First-principles data

| compound | space group | system | method | remark | result |
|---|---|---|---|---|---|
| half-Heusler SnRhTa | - | +3% (001) biaxial strain | HSE06 | - | calculated smallest valence-to-conduction band gap at the same k-point 1.702 eV |
| trigonal Hf<sub>3</sub>SSe<sub>5</sub> | P3m1, #156 | - | r2SCAN+rVV10 | without LO-TO splitting | top zone-centre optical mode 305 cm⁻¹ |
| triclinic Bi<sub>2</sub>Sb<sub>4</sub>As<sub>3</sub>Se<sub>3</sub> | P-1, #2 | - | MACE-MPA-0 (machine-learned potential) | - | bulk modulus K 28 GPa |
| rock salt CdO | - | ε<sub>biax</sub> = +1.6% in the (001) plane, all other strains zero | HSE06 | - | total energy per atom referenced to zero strain 6.234 meV/atom; average in-plane normal stress (+ tensile, − compressive) 4.582 GPa |
| hexagonal HfLiNO | P-6m2, #187 | - | LDA | - | average volume per atom 11.5 Å3/atom |
| tetragonal Sr<sub>2</sub>Ba<sub>2</sub>As<sub>2</sub>O | I4/mmm, #139 | - | r2SCAN | - | wavenumber of the lowest-lying optical phonon at the Brillouin zone centre (negative if imaginary) 60.66 cm⁻¹ |
| ZnNiP | P4/nmm | - | PET-OMat-S (machine-learned potential) | without LO-TO splitting | top zone-centre optical mode 376 cm⁻¹ |
| Mg4ZnCd3Ga4 | P-43m | - | MS-PBEl | - | electronic density of states near the Fermi level (within about 0.4 eV) 0.345 states/eV per atom |
| NbRuNiAl | F-43m | - | r2SCAN+rVV10 | - | average volume per atom 14.1 Å3/atom |
| rhombohedral Cu<sub>3</sub>Mg<sub>2</sub>S<sub>4</sub>Te | R3m, #160 | - | HSE06 | - | E<sub>f</sub> -0.46 eV/atom |
| rhombohedral InAgSe<sub>2</sub> | R-3m, #166 | ε<sub>biax</sub> = +1.5% in the (11-20) plane, all other strains zero | MACE-MPA-0 (machine-learned potential) | - | total energy per atom referenced to zero strain 3.786 meV/atom; average in-plane normal stress (+ tensile, − compressive) 1.673 GPa |
| ScAlCO | R-3m | - | B3PW91 | - | calculated energy band gap 1.62 eV |
| orthorhombic PtAgIrNb | Pmmm, #47 | same cell size and shape as NbIrRhPt | WC | - | electronic density of states near the Fermi level (within about 0.2 eV) 1.060 states/eV per atom; mean Fermi velocity ⟨v<sub>F</sub>⟩ 2.959 10⁵ m/s |
| orthorhombic GaInSc<sub>2</sub>N<sub>4</sub> | Cmmm, #65 | - | r2SCAN | - | calculated smallest valence-to-conduction band gap at the same k-point 1.087 eV |
| Zn4S2SeTe | Pm | - | HSE06 | - | calculated energy band gap 1.97 eV |
| tetragonal GaZnTiZr | I-4m2, #119 | - | PET-MAD-S 1.6 (machine-learned potential) | - | elastic modulus C<sub>44</sub> 83.42 GPa; Hill-averaged Poisson ratio 0.281; longitudinal wave velocity of the polycrystalline aggregate 5.132 km s⁻¹; shear sound speed (polycrystalline) 2.831 km s⁻¹; Debye temperature from elastic wave velocities 365.9 K |